crystal & system & functional & remark & result \\
\hline
oxygen vacancy with incorporated nitrogen near the interface between amorphous Al2O3 and the amorphous InGaZnO4 beneath it & 2.0 Å from interface 2 on the amorphous Al2O3 side & HISS & one site in one model; its depth differs with its charge; the same calculation in HSE06 missed its lab check & (+3/+2) charge transition level above the VBM of amorphous InGaZnO4 1.02 eV; (+2/+1) charge transition level above the VBM of amorphous InGaZnO4 1.88 eV; (+1/0) charge transition level above the VBM of amorphous InGaZnO4 2.35 eV \\
O vacancy–NH complex near the amorphous SiO2/amorphous InGaZnO4 interface (model 2) & 3.2 Å from interface 1 on the amorphous InGaZnO4 side & r²SCAN & one site in one model; the glass itself may hold the carrier; the passivant doesn't stay bonded at the defect; includes a wider rearrangement of the stack; the same calculation in HSE06 missed its lab check & (+2/0) charge transition level above the VBM of amorphous InGaZnO4 0.04 eV \\
V_O–2H complex near the interface of a-HfO2 on a-InGaZnO4 & 0.0 Å from interface 1 on the amorphous HfO2 side & HSE06 & one site in one model; one charge is only metastable; the passivant doesn't stay bonded at the defect; the defect moves or rebonds away from this site; includes a wider rearrangement of the stack; its depth differs with its charge; this method missed its lab check & (+4/+3) charge transition level above the VBM of amorphous InGaZnO4 3.91 eV \\